Crystal, Space group, Method, Optical absorption edge at 1 μm⁻¹ (direct transitions only) [eV], Computed onset energy in excess of the band gap E_g [eV], Optical absorption edge at 10 μm⁻¹ (direct transitions only) [eV], Optical absorption coefficient for vertical transitions at a wavelength of 589 nm [per μm], Photovoltaic efficiency limit of a 0.5 μm film from direct optical transitions [%]
Mg3SnBr8, R-3m, r2SCAN+rVV10 shifted to the HSE06 gap, 3.90, 0.38, 4.06, 0.00, 0.1
C10H20I2N2O2Si2, P21/c, r2SCAN+rVV10 shifted to the HSE06 gap, 4.40, 0.01, 4.89, 0.00, 0.0
monoclinic NH4Sc(NH3)F4, C2, r2SCAN+rVV10 shifted to the HSE06 gap, 7.77, 0.09, 8.28, 0.00, 0.0
C13H16N4O2, P21212, r2SCAN+rVV10 shifted to the HSE06 gap, 4.96, 0.01, 5.62, 0.00, 0.0